orthorhombic Sb2 Ti1 Zr3 (Immm, no. 71) was studied in r²SCAN, where its EFG tensor eigenvalue V_zz for Ti equals -3.92 ×10²¹ V/m², its (V_xx − V_yy)/V_zz at the Ti site equals 0.09, its Ti NQCC (absolute value) equals 23.4 MHz, its highest ν_NQR(Ti) equals 5.02 MHz, its EFG tensor eigenvalue V_zz for Sb equals 0.81 ×10²¹ V/m² and its (V_xx − V_yy)/V_zz at the Sb site equals 0.27.
hexagonal B1 Pt3 (P6_322, no. 182) was studied in r²SCAN, where its bulk modulus B equals 249 GPa.
tetragonal B4 Ir4 La1 (P4_2/n, no. 86) was studied in r²SCAN, where its enthalpy of formation equals -0.64 eV/atom.
Within r²SCAN, tetragonal Al3 Ga2 Ta2 Zn1 (P-4m2, no. 115) is found to have an unscreened free-carrier plasma energy ħω_p of 3.44 eV, a lowest unscreened intraband plasma energy over electric-field directions of 3.32 eV, an energy of the lowest-lying plasmon of 17.49 eV, a percentage of solar radiation absorbed by an opaque slab of 52 %, a visible light transmittance of a 10 nm film of 22 % and a spectral width of the indefinite-permittivity range of 0.00 eV.
Within HSE06, trigonal Ca1 Cl6 K1 Np1 (P-31c, no. 163) is found to have a computed electronic band gap of 3.84 eV.
Within HSE06, tetragonal Cl4 H4 In1 N1 (I4_1/a, no. 88) is found to have a computed electronic band gap of 5.11 eV.
Within r²SCAN, Cs2Tl2PtO6 (C2/m) is found to have a G of 27.6 GPa, a modulus of elasticity in tension of 73.5 GPa, a Poisson's ratio of 0.33, a density ρ of 7.96 g/cc, a hydrostatic bulk modulus of 68.3 GPa and a universal anisotropy of 1.9.
Within r²SCAN, SrCa2Al4 (Immm) is found to have a resistivity × MFP, worst axis of 40.0 ×10⁻¹⁶ Ω m².
orthorhombic In2 Sc1 Y1 (Pmmm, no. 47) was studied in r²SCAN, where its resistivity × MFP, worst axis equals 23.0 ×10⁻¹⁶ Ω m².
Within r2SCAN+rVV10, NbSeS (P-3m1) is found to have a J_s of 0.15 T and a spin polarization P at the Fermi energy of -65 %.
Within r²SCAN, orthorhombic Cu6 In6 La1 (Immm, no. 71) is found to have a CIELAB lightness L* of 85, a CIE 1976 a* coordinate of -2, a CIE b* of 7 and a CIE 1976 a,b chroma of 7.
triclinic Fe8 O27 Sr12 (P-1, no. 2) was studied in r2SCAN+U, where its D(E_F) equals 0.081 per eV per atom.